{"compound": "ordered Ga0.75Al0.25P", "space_group": "P-43m", "system": "substitutional Sb on the Al site (Sb_Al), ordered alloy", "method": "DFT-HSE06", "(2+/+) double donor level above the valence band [eV]": 1.23, "(2+/+) double donor level below the conduction band [eV]": 1.06, "(+/0) donor level above the valence band [eV]": 1.57, "(+/0) donor level below the conduction band [eV]": 0.71}
{"compound": "theta-Al2O3", "system": "O monovacancy (V_O), O site with 3 Al ligands, mean bond length 1.83 Å, net spin moment 0 μB when the charge is +2 and 1 μB when it is +1", "method": "DFT-HSE06", "remark": "one charge is never the lowest (negative U); one vibration describes it poorly; from an extrapolated curve; such barriers missed their lab check, and real ones can be far lower", "Eb,n (classical, CC diagram, q = +2 before capture) [eV]": 0.28}